With LDA on r2SCAN+rVV10 geometries, we obtain for an unsupported 12-cation-layer (011) slab cleaved from ferroelectric o-ZrO2 (Pca21) (c-axis polarization, 38 Å² cell, 3 H2O added to each surface, 1 H⁺ relocated from the positively poled to the negatively poled surface) (remark: not checked against measurements; rough, as the bare film leaves this phase) a ΔE per cell for H2O uptake by the bare film (ΔE < 0 is favorable) of -9.373 eV.

Calculations on a free-standing (112) slab of tetragonal (P42/nmc) Hf0.5Zr0.5O2 with 8 cation layers (3.6 x 3.6 x 5.2 Å reference cell for hkl, interleaved Hf and Zr planes, top and bottom surfaces each with 2 H2O adsorbed per 37 Å² cell) with r2SCAN+rVV10 (remark: this method missed its lab check; it may have no barrier to the lower form; rough, as the bare film leaves this phase; only metastable) yield a mean H2O uptake energy per molecule, relative to the adsorbate-free film (negative if downhill) of -1.637 eV.

Calculations on an unsupported 8-cation-layer (001) slab cleaved from ferroelectric o-HfO2 (Pca21) (polar c axis, 2 H2O adsorbed on each surface per 26 Å² cell, surfaces labeled by the as-cut polarization) with PBEsol on r2SCAN+rVV10 geometries (remark: the same calculation in r2SCAN+rVV10 missed its lab check; the film left that phase as it relaxed, and what it became depends on the search; rough, as the bare film leaves this phase) yield a mean H2O uptake energy per molecule, relative to the adsorbate-free film (negative if downhill) of -1.379 eV.